Calculated properties

Mg4ZnSe5 (R3m) | DFT-PBEsol | electron effective mass m* 0.16 m₀
BiTlSe3 (R3m) | HSE06+D3(BJ) | electron effective mass m* 0.19 m₀
MgV2Cl6 (C2/m) | HSE06+D3(BJ) (remark: not the ground state; doubtful) | electron effective mass m* 1.05 m₀
Bi4AsPSe3S (Cm) | DFT-r2SCAN (remark: doubtful) | electron effective mass m* 0.23 m₀
Mg6CdO7 (Immm) | DFT-r2SCAN | electron effective mass m* 0.41 m₀
In2Ga2STe3 (Pm) | MGGAC (remark: doubtful) | electron effective mass m* 0.38 m₀
InSbSSe2 (P3m1) | MVS | electron effective mass m* 0.20 m₀
HgMgZnS2Se (Pm) | DFT (LDA) (remark: doubtful: the gap is so narrow that the bands may be inverted) | electron effective mass m* 0.06 m₀